compound & space group & case & functional & result \\
\hline
ordered Rb$_{0.75}$K$_{0.25}$BrF & Amm2 & - & DFT-r2SCAN & mean electron mass 1.26 electron masses \\
PdNb$_2$S$_6$ & C2/m & - & vdW-DF3-opt2 & energy of formation -0.99 eV per atom \\
Y$_4$AsP$_2$Se & P2/m & - & AM05 & density of states within about 0.2 eV of the Fermi level 0.218 states/eV per atom \\
HfTe2 & P63mc & at 4.5 GPa & r2SCAN+D3(BJ) & lowest optical phonon at the zone centre (negative if imaginary) 27.03 cm⁻¹ \\
CsInTe2 & I-4m2 & - & DFT-HSE06 & calculated smallest direct gap 1.486 eV \\
ordered HfGa$_{0.5}$Al$_{1.5}$ & R$\bar{3}$m & - & DFT-PBEsol & resistivity times mean free path, ρλ (in the basal plane) 36.25 10⁻¹⁶ Ω m²; resistivity times mean free path, ρλ (along c) 32.93 10⁻¹⁶ Ω m²; Poisson's ratio (Hill average) 0.196; longitudinal speed of sound in a polycrystal 5.484 km/s; transverse speed of sound in a polycrystal 3.372 km/s; elastic Debye temperature 433.4 K \\
Y2CoNiIn4 & Amm2 & - & PET-OMat-S (machine-learned potential) & transverse speed of sound in a polycrystal 2.057 km/s; elastic Debye temperature 248.7 K \\
InAlS$_3$ & R3c & - & DFT-r2SCAN & lattice constant a 6.324 Å; lattice constant c 16.91 Å; density 4.047 g/cm³; mean distance to the nearest neighbour 2.426 Å; shortest distance from Al to its first shell of neighbours 2.398 Å; longest distance from Al to its first shell of neighbours 2.504 Å \\
AlSeCl7 & P1 & at 8 GPa & rVV10 & lowest optical phonon at the zone centre (negative if imaginary) 73.57 cm⁻¹ \\
CaGeTe$_2$ & R$\bar{3}$m & 4 GPa & DFT-r2SCAN & volume 27.7 Å³ per atom \\
KSrHgP & F$\bar{4}$3m & - & DFT-PBEsol & volume 27.4 Å³ per atom \\
SnZnSe2 & R3m & at 1 GPa & HSE06+D3(BJ) & calculated smallest direct gap 0.902 eV \\